First-principles data

wurtzite GaN (P63mc), interstitial Fe, in its lowest form at each charge; DD-r2SCAN (remark: not checked against measurements); transition level above valence band (+3/+2): 0.40 eV; pressure coefficient of the transition level's height above the valence band (+3/+2): -13 meV/GPa; pressure coefficient of the transition level's depth below the conduction band (+3/+2): 51 meV/GPa
V_N near the a-Al₂O₃/a-Si₃N₄ interface, 0.3 Å into the amorphous Si3N4 from interface 1, total charge +2, reaction: H in the N vacancy → the vacancy + H on a nearby anion; HSE06 (remark: one path at one site in one model; not checked against measurements); forward barrier: 1.19 eV; reverse barrier: 2.84 eV; reaction energy (final less initial state): -1.66 eV
Pca2_1 HfO₂:(Al,Si) with 12.5% Al and 6.25% Si on the cation sublattice and 3.12% charge-compensating V_O on the O sublattice, stress-free, one quasi-random Hf26Al4Si2O62 cell; r2SCAN (remark: not checked against measurements); mean optical permittivity: 4.37
the reaction acac* + N2H4* → Hacac* + NH2NH* on Ni(111), Hacac: acetylacetone (enol), acac: acetylacetonate; rev-vdW-DF2 (remark: not checked against measurements); reaction energy (each species adsorbed separately): -0.05 eV